Calculated properties

PBEsol on r²SCAN+rVV10 geometries predicts that a free-standing (001) film of 6 cation layers cut from monoclinic (P21/c) ZrO2 (2×1 cell, bare, doped with 1 Ce for Zr per 54 Å² cell, dopants in the second cation layer) (remark: the same calculation in r2SCAN+rVV10 missed its lab check) has a ΔE_seg(Ce) relative to the middle of the film, < 0 if favorable of -0.344 eV per Ce.
r²SCAN on r²SCAN+rVV10 geometries gives a free-standing (001) slab of monoclinic (P21/c) Hf₀.₅Zr₀.₅O₂ with 6 cation layers (Hf and Zr in alternate planes, 2×1 cell, bare, doped with 1 Ce for Hf per 53 Å² cell, dopants in the second cation layer at the face with the lower vacuum level before doping) (remark: the same calculation in r2SCAN+rVV10 missed its lab check) a ΔE_seg(Ce) relative to the middle of the film, < 0 if favorable of -0.044 eV per Ce.